When half-Heusler PbPdZr is calculated with r2SCAN shifted to the HSE06 gap+SOC, the refractive index in the long-wavelength limit is 4.45, the electronic dielectric constant is 19.8, the refractive index at a wavelength of 589 nm is 5.19, the photon energy hν at the 1 per micron onset of direct absorption is 1.10 eV, the calculated onset–gap separation (E$_{onset}$ − E$_{gap}$) is 0.61 eV and the photon energy hν at the 10 per micron onset of direct absorption is 1.47 eV.

We ran r2SCAN+rVV10 shifted to the HSE06 gap on C$_{24}$H$_{20}$Br$_2$N$_2$O$_4$ (P$\bar{1}$) and found that its refractive index in the long-wavelength limit is 1.77, its electronic dielectric constant is 3.14, its refractive index at a wavelength of 589 nm is 1.81, its long-wavelength refractive-index anisotropy is 0.234, its birefringence at a wavelength of 589 nm is 0.257 and its Abbe value is 28.